PBEsol predicts that Pt4PdZn5 (P4/mmm) has a DOS near EF (about ±0.2 eV) of 0.221 states/eV per atom, a G_Hill of 70.87 GPa, an E_Hill of 189.8 GPa, a C11 of 321.4 GPa, a C12 of 105.5 GPa and a C13 of 170.5 GPa. PET-MAD-S 1.6 (machine-learned potential) gives a neutral Si vacancy (site 3 of 3) in NiScSi3 (#65) (supercell size: 50 atoms, reference: pure elements) a formation enthalpy of 1.76 eV. LDA gives a neutral Mo-on-Co antisite (site 3 of 4) in Co12MoNb2Ta (#107) (supercell size: 32 atoms, reference: pure elements) (remark: doubtful: it includes the strain energy of another functional's geometry) a formation enthalpy of 0.91 eV. Stillinger-Weber (force field) gives Cd8S7SeTe2Zn2 (#5) a G_Hill of 31.96 GPa, an E_Hill of 81.60 GPa, a maximum zone-centre phonon frequency ω_max of the modelled cell of 418.6 1/cm, a mixing energy relative to Cd4ZnS4Te and Cd4ZnSe4Te in the Imm2 structure of 4.443 meV/atom, a Voigt-Reuss-Hill Poisson ratio ν_VRH of 0.277 and a longitudinal sound velocity vl (polycrystalline) of 4.488 km/s. HSE06 gives Co substituting for Pt (14-fold site) in CaSc2Pt3 (P4/mmm) (1 in 12) a DOS near EF (about ±0.4 eV) of 0.452 states/eV per atom. PET-OMAD-S (machine-learned potential) predicts that a neutral Ge-on-Au antisite (site 3 of 3) in Ba2Au4AlGe3 (P-4m2) (30-atom cell, from the pure elements) has a formation enthalpy of 0.33 eV. r2SCAN predicts that a neutral Y vacancy (13-fold site) in TeY8 (#189) (Y-rich environment, 27 atoms per supercell) has a formation enthalpy of 2.22 eV. PET-OMAD-S (machine-learned potential) predicts that Pb2TeSe (Pmma) has a mixing energy relative to PbTe and PbSe in the Cmcm structure of 28.71 meV/atom. PBEsol predicts that a neutral Si vacancy (next to 1 Ir and 8 Ni) in IrNi3Si2 (Pmc21) (24-atom cell, from the pure elements) has a formation enthalpy of 3.42 eV. rVV10 gives Nb substituting for Sn in SnSb2Te4 (R-3m) (1 in 4) (remark: doubtful: the moment doesn't fit the electron count, so bands are partly filled on this k-mesh) a total magnetic moment per cell of 2.852 Bohr magnetons and a largest local spin magnetic moment μ_spin of 1.860 Bohr magnetons. PBEsol gives the BeGeN2(100) surface (#33) (film 5.1 angstroms in thickness) an electron affinity of 3.60 eV. r²SCAN-L predicts that a P substitutional on Se in Cd2HgS2Se (#44) (substituted fraction x = 1/5) (remark: doubtful: the moment doesn't fit the electron count, so bands are partly filled on this k-mesh) has a total magnetic moment per cell of 0.852 Bohr magnetons and a largest local spin magnetic moment μ_spin of 0.126 Bohr magnetons. mBEEF gives AuGaLa6 (#12) a DOS near EF (about ±0.4 eV) of 0.975 states/eV per atom. PBEsol gives a Cu substitutional on Ni in CeMgNi4 (#216) (substituted fraction x = 1/32) (remark: doubtful) a total magnetic moment per cell of 0.320 Bohr magnetons and a largest local spin magnetic moment μ_spin of 0.032 Bohr magnetons. PBEsol predicts that Mg2Cd4SeS4Te (Cm) has a formation energy from the elements of -0.77 eV/atom. MS-PBEl predicts that a Ni substitutional on Fe in L12 FePd3 (dopant: Ni, 12.5%) has a DOS near EF (about ±0.4 eV) of 0.838 states/eV per atom, a spin polarization near the Fermi level of -40.45 %, a total magnetic moment per cell of 32.49 Bohr magnetons and a largest local spin magnetic moment μ_spin of 3.436 Bohr magnetons.